Computed values

When Pd5CdAs (P4/mmm) (on the lattice of Pd5InAs) is calculated with MS-PBEl, the DOS within ~0.2 eV of EF is 0.372 states/eV per atom. We ran hybrid DFT (HSE06) on NV3 (#182) (on the lattice of W3N) and found that its DOS within ~0.2 eV of EF is 0.595 states/eV per atom. When Cs2F6HgNa (#225) (at 4 GPa) is calculated with hybrid DFT (HSE06) (remark: doubtful: the average over energy may be far from the value at the Fermi level itself, and can even change the other way), the DOS within ~0.2 eV of EF is 0.796 states/eV per atom. We ran optB88-vdW on ScAg2Ga (P4/mmm) and found that its DOS within ~0.2 eV of EF is 0.492 states/eV per atom and its mean carrier speed at the Fermi energy is 4.866 10⁵ m/s. We ran SOGGA on Al4Pb (I4/m) and found that its DOS within ~0.2 eV of EF is 0.447 states/eV per atom. When Ag2BaGa3 (#191) (on the lattice of BaAg2Sn3) is calculated with DFT (LDA), the DOS within ~0.2 eV of EF is 0.504 states/eV per atom. When Sc2SeSn (#166) (on the lattice of Sc2GeSe) is calculated with DFT (r2SCAN), the DOS within ~0.2 eV of EF is 0.331 states/eV per atom and the mean carrier speed at the Fermi energy is 4.752 10⁵ m/s. When BS3Sc4 (#65) is calculated with TM, the DOS within ~0.2 eV of EF is 0.270 states/eV per atom. We ran DFT (LDA) on AgCu2 (#194) and found that its DOS within ~0.2 eV of EF is 0.290 states/eV per atom. When Hf4AsSnN2 (P-6m2) (on the lattice of Hf4AuSnN2) is calculated with DFT (LDA), the DOS within ~0.2 eV of EF is 0.404 states/eV per atom. We ran hybrid DFT (HSE06) on NiTi (P21/m) (-2% uniaxial strain along [100]) and found that its DOS within ~0.2 eV of EF is 0.237 states/eV per atom, its mean carrier speed at the Fermi energy is 4.002 10⁵ m/s, its ΔE vs. the undeformed cell is 3.064 meV atom⁻¹ and its tension-positive uniaxial stress is -3.928 GPa. When Al2InSrZn (#44) is calculated with N12, the DOS within ~0.2 eV of EF is 0.209 states/eV per atom.